First-principles data

compound	space group	method	result	measured
V3O3Cl2F	I4/m	r²SCAN+U	calculated min. direct gap 0.67 eV	-
Hf2Ta2O9	Amm2	HSE06	calculated min. direct gap 4.98 eV; calculated band gap including spin-orbit coupling 4.25 eV	-
zinc-blende aluminum arsenide	-	HSEsol	calculated min. direct gap 2.90 eV; calculated band gap including spin-orbit coupling 1.89 eV; crystallographic density D_x 3.75 g/cm³	smallest direct gap = 3.14 eV (zincblende, 300 K, transmission), band gap = 2.16 eV (cubic, indirect), density = 3.76 g/cm³ (zincblende)
BaHgCdSb2	Pnma	HSE06+D3	calculated min. direct gap 0.52 eV; crystallographic density D_x 7.79 g/cm³; energy relative to competing phases 23 meV atom⁻¹	-
AlHfNbO6	P21/c	r2SCAN	calculated min. direct gap 3.27 eV	-
Li5CuBi2	P-4m2	HSE06	calculated min. direct gap 0.73 eV	-
SrCa2Hf2O7	Cmc2_1	HSE06	calculated min. direct gap 6.04 eV; crystallographic density D_x 6.41 g/cm³; energy relative to competing phases 18 meV atom⁻¹	-
Ba3LaRuO6	R-3c	HSE06	calculated min. direct gap 2.11 eV	-
molybdenite (molybdenum(IV) sulfide)	P6_3/mmc	HSE06	calculated min. direct gap 2.11 eV	-
ZnInPS	R3m	HSE06	calculated min. direct gap 1.68 eV; calculated band gap including spin-orbit coupling 1.63 eV; crystallographic density D_x 4.37 g/cm³; energy relative to competing phases 64 meV atom⁻¹	-
MgNb6O16	P1	PBEsol	calculated min. direct gap 2.29 eV	-
yttrium tungstate	P4_2/ncm	r²SCAN0	calculated min. direct gap 6.97 eV; crystallographic density D_x 5.51 g/cm³; energy relative to competing phases 38 meV atom⁻¹	Y2W3O12 (Pbcn): density = 4.4 g/cm³